DFT results

ordered Ga0.5Al0.5Sb [#115], potassium in an interstitial position (K_i), chemically ordered alloy by HSE06 + a hydrogenic model with r²SCAN's band mass (remark: a lower state may be missing; spin-orbit coupling matters here, and is left out; this method missed its lab check) => charge-state transition level (+/0) referenced to the VBM 1.08 eV, donor ionization energy (+/0) 0.01 eV
beta-Ga2O3, complex of a lithium-for-gallium substitution and a lithium-for-gallium substitution (Li_Ga–Li_Ga), charge -1, spin 1/2, on the Ga site with 4 O at a mean 1.84 Å and the Ga site with 4 O at a mean 1.84 Å, about C2 symmetry, nucleus: Ga with 4 O at 1.83 to 1.86 Å, 1.84 Å from the atom with the most spin, mean of 2 alike by HSE (remark: the isotropic part lacks core polarization) => A_iso(⁶⁹Ga) -66.0 MHz, ⁶⁹Ga anisotropic hyperfine parameter b (A∥ = a + 2b) 1.24 MHz
elementary step N2O* → N2* + O* on the Ru(0001) surface precovered by 3.1 Me-amd nm⁻², 1.59 nm² cell, Me-amd: N,N'-dimethylacetamidinate by optB88-vdW//rev-vdW-DF2 (remark: the same calculation in rev-vdW-DF2 missed its lab check on clean surfaces' barriers; the saddle has no imaginary mode on a rigid slab; the saddle is mainly another motion than the bond's breaking; the clean surface's cell may differ in width) => TS energy shift, covered minus clean surface, gas-referenced 0.10 eV
SiH(CH3)3* dissociation to Si(CH3)3* + H* on Si/Mo(110) with 10.7 Si atoms/nm², 1.12 nm² surface supercell by harmonic transition-state theory on rev-vdW-DF2 (remark: this method missed its lab check on clean surfaces' barriers; may be too fast, as any rise to the separated fragments isn't counted) => lg(k_fwd/s⁻¹) at 200 °C 10.7, lg(k_fwd/s⁻¹) at 300 °C 10.9, lg(k_fwd/s⁻¹) at 400 °C 11.1, common logarithm of the reaction probability per molecule striking the surface from the gas at 300 °C -1.0
Si32C16O48H32 model of organosilicate glass (SiCOH) in which one bridge in four is CH2, reaction Si-O + CH3OH → Si-OCH3 + H-O of one molecule with one Si-O bond, attack on Si bonded to 3 O and 1 C, cleaving one typical 1.62 Å bond to O that bridges 2 Si at 143° by PBE0-D3(BJ) on r²SCAN+rVV10 geometries (remark: the glass is a bond-switching model; a higher saddle may lie on the way) => calculated Eg(Γ) at the transition state 6.98 eV
C interstitial defect in the vicinity of the nitrided SiO2/4H-SiC{0001} polar-face interface, 0.4 Å into the 4H-SiC from interface 1, the Si face, (0001), of 4H-SiC against nitrided SiO2, bonded to 4 Si at charge +2, bonded to 4 Si at charge -2 by HSE (remark: one site in one model; the defect moves or rebonds away from this site; this method missed its lab check) => (0/-1) charge transition level above the VBM of amorphous SiO2 4.67 eV, EC − Et (0/-1, a-SiO2) 2.80 eV, thermodynamic transition level ε(-1/-2) relative to the 4H-SiC valence band maximum 2.77 eV, -1/-2 transition level below the CBM of 4H-SiC 0.37 eV, (-1/-2) charge transition level above the VBM of amorphous SiO2 5.28 eV, EC − Et (-1/-2, a-SiO2) 2.19 eV
tetragonal SrTiO3 [I4/mcm], Pt on Ti's site, charge -1, spin 1/2, about C1 symmetry, nucleus: O with 1 Ti at 1.92 Å, 1 Pt at 2.00 Å and 4 Sr at 2.63 to 2.90 Å, 2.0 Å from the atom with the most spin by HSE (remark: some of the distortion may be the host's own) => isotropic hyperfine interaction with the oxygen-17 nucleus -13.2 MHz, ¹⁷O dipolar hyperfine coupling T (A∥ = a_iso + 2T) -2.21 MHz, ¹⁷O nuclear quadrupole coupling e²Qq/h -5.87 MHz, η 0.04, net unpaired spin inside the atomic Voronoi polyhedron 0.011 electrons, Ns↑ − Ns↓ in the atom's PAW sphere 0.001 electrons
one Bi atom on free-standing monolayer 1H-MoS2 with Re in place of one Mo by r²SCAN+rVV10 (remark: not checked against measurements; assumes that the spin changes freely) => activation energy for penetration of the sheet from its lowest-energy site 6.83 eV